Simulation summary

crystal & system & method & remark & E$_{mix}$ (reference: Ga$_{2}$TeSe and Ga$_{2}$SSe sheets of the same type) [meV/atom] \\
\hline
Ga$_{6}$S$_{2}$Se$_{3}$Te & 2D sheet & DFT (r2SCAN) & doubtful: the cell and its end members may not have kept one structure & -10.61 \\